Calculated properties

Calculations on a surface Mo atom (bonded to H and 10 Mo, and to 2 C of the adsorbate; 0.1 Å above the adsorbate-free surface's top heavy atom) beside intact adsorbed (2,4-dimethylpentadienyl)(ethylcyclopentadienyl)ruthenium on adsorbate-free Mo (110) facet (coverage = 0.89/nm2) with PBEsol ΔSCF on r2SCAN+rVV10 geometries (remark: its lab check passed, but had no case like this; partly dissociated, with a bond stretched by over 18%) yield a Mo 3d5/2 core-level binding energy (CLBE, Fermi-level reference, aligned to one measured peak) of 227.91 eV and a Mo 3d5/2 BE shift from the substrate signal of 0.01 eV.